Q: What does DFT-r2SCAN give for V4Si2CN [P-3m1, No. 164]?
A: The nearest neighbours (V–N) is 2.01 Å, the nearest neighbours (V–C) is 2.03 Å and the nearest neighbours (V–Si) is 2.53 Å.

Task: estimate the r2SCAN+rVV10 result for Mg3Cs2Te4 [Ibam, No. 72].
Answer: nearest neighbours (Mg–Te) 2.78 Å and nearest neighbours (Cs–Te) 3.93 Å

Task: estimate the r2SCAN+U result for Cr2CuBaO8 [P-1, No. 2].
Answer: nearest neighbours (Cr–O) 1.62 Å, nearest neighbours (Cu–O) 1.96 Å and nearest neighbours (Ba–O) 2.88 Å

Q: What does DFT-r2SCAN give for Pd3GeSe [Pmc21, No. 26]?
A: The nearest neighbours (Pd–Ge) is 2.42 Å and the nearest neighbours (Pd–Se) is 2.51 Å.

Q: What does DFT-r2SCAN give for Rh2CrMg [Fm-3m, No. 225]?
A: The nearest neighbours (Cr–Rh) is 2.63 Å and the nearest neighbours (Mg–Rh) is 2.63 Å.

Task: estimate the DFT-r2SCAN result for AcC2 [I4/mmm, No. 139].
Answer: nearest neighbours (C–C) 1.29 Å and nearest neighbours (Ac–C) 2.76 Å

Task: estimate the r2SCAN+rVV10 result for Am4SmSe5 [R-3m, No. 166].
Answer: nearest neighbours (Sm–Se) 2.95 Å and nearest neighbours (Am–Se) 2.98 Å

Q: What does DFT-r2SCAN give for Chevrel-phase Mo6YbS8?
A: The nearest neighbours (Mo–S) is 2.40 Å and the nearest neighbours (Yb–S) is 2.71 Å.

Task: estimate the DFT-r2SCAN result for ZnAg8 [I4/mmm, No. 139].
Answer: nearest neighbours (Ag–Ag) 2.83 Å and nearest neighbours (Ag–Zn) 2.86 Å

Q: What does DFT-r2SCAN give for La4N3S [R-3m]?
A: The nearest neighbours (La–N) is 2.54 Å and the nearest neighbours (La–S) is 2.98 Å.

Task: estimate the DFT-r2SCAN result for GdLi4SbO6 [C2, No. 5].
Answer: nearest neighbours (Sb–O) 2.00 Å, nearest neighbours (Li–O) 2.01 Å and nearest neighbours (Gd–O) 2.27 Å

Q: What does r2SCAN+U give for Mn(VO)2(PO4)2·4H2O [I4/m]?
A: The nearest neighbours (H–O) is 0.98 Å, the nearest neighbours (P–O) is 1.54 Å, the nearest neighbours (V–O) is 1.61 Å and the nearest neighbours (Mn–O) is 2.14 Å.

Task: estimate the DFT-r2SCAN result for InFe2MnC [C2/m, No. 12].
Answer: nearest neighbours (Fe–C) 1.98 Å, nearest neighbours (Mn–C) 2.02 Å and nearest neighbours (Mn–In) 2.73 Å

Q: What does DFT-r2SCAN give for Rh2Co [P4/nmm, No. 129]?
A: The nearest neighbours (Co–Co) is 2.40 Å, the nearest neighbours (Co–Rh) is 2.58 Å and the nearest neighbours (Rh–Rh) is 2.67 Å.

Q: What does DFT-r2SCAN give for Ga5Co6Cr [Cmmm, No. 65]?
A: The nearest neighbours (Co–Ga) is 2.44 Å and the nearest neighbours (Cr–Co) is 2.49 Å.

Q: What does DFT-r2SCAN give for CuW4Ta5 [P4/mmm, No. 123]?
A: The nearest neighbours (Ta–Cu) is 2.73 Å and the nearest neighbours (Ta–W) is 2.75 Å.

Q: What does r2SCAN+rVV10 give for UAg2Sr2S6 [C2/m, No. 12]?
A: The nearest neighbours (Ag–S) is 2.46 Å, the nearest neighbours (U–S) is 2.56 Å and the nearest neighbours (Sr–S) is 2.95 Å.

Task: estimate the DFT-r2SCAN result for NbZrO4 [P21/c, No. 14].
Answer: nearest neighbours (Nb–O) 2.01 Å and nearest neighbours (Zr–O) 2.08 Å

Task: estimate the DFT-r2SCAN result for Cu5F8 [C2/m, No. 12].
Answer: nearest neighbours (Cu–F) 1.93 Å

Task: estimate the DFT-r2SCAN result for Zn2As2O7 [C2/m, No. 12].
Answer: nearest neighbours (As–O) 1.67 Å and nearest neighbours (Zn–O) 2.01 Å

Task: estimate the r2SCAN+rVV10 result for C24H42Br2N2S2Si2 [P-1, No. 2].
Answer: nearest neighbours (H–C) 1.09 Å, nearest neighbours (N–C) 1.32 Å, nearest neighbours (C–C) 1.39 Å, nearest neighbours (C–S) 1.73 Å, nearest neighbours (C–Br) 1.88 Å and nearest neighbours (Si–C) 1.89 Å

Q: What does DFT-r2SCAN give for Ru2Nb3 [P4/mmm, No. 123]?
A: The nearest neighbours (Nb–Ru) is 2.73 Å and the nearest neighbours (Nb–Nb) is 2.79 Å.

Q: What does DFT-r2SCAN give for ordered Ba0.2Ca0.8Zn [P4/mmm, No. 123]?
A: The nearest neighbours (Ca–Zn) is 3.12 Å and the nearest neighbours (Ba–Zn) is 3.49 Å.

Task: estimate the DFT-r2SCAN result for InZnAgTi [P4mm, No. 99].
Answer: nearest neighbours (Ag–Zn) 2.73 Å, nearest neighbours (Ti–Zn) 2.75 Å and nearest neighbours (In–In) 2.99 Å